Co4AlGe (P-6m2) by SevenNet-l3i5 (machine-learned potential) => softest optical mode frequency at q = 0 (negative if unstable) -107.7 cm^-1
MgTiO3 (I4/mcm) by SevenNet-0 (machine-learned potential) => softest optical mode frequency at q = 0 (negative if unstable) -260.5 cm^-1
PtCoGeSi (P21/m) by PET-OMat-S (machine-learned potential) => softest optical mode frequency at q = 0 (negative if unstable) 83.38 cm^-1
Ta6AlSiC4 (P-6m2) by PET-OMat-S (machine-learned potential) => softest optical mode frequency at q = 0 (negative if unstable) 52.90 cm^-1